Simulation summary

compound  symmetry  case  functional  isotropic ¹⁴N hyperfine coupling a [MHz]  axial ¹⁴N hyperfine coupling b (A∥ = a + 2b) [MHz]  quadrupole coupling eQVzz/h of ¹⁴N [MHz]  net spin on the atom (in its Voronoi cell) [electrons]
wurtzite AlN  P63mc  B on Al's site next to a vacancy of Al, charge -1, spin 1, about C1 symmetry, nucleus: N with 1 B at 1.59 Å and 2 Al at 1.94 to 1.95 Å, with the most spin  PBEsol on HSE06 geometries  10.3  16.0  3.62  0.687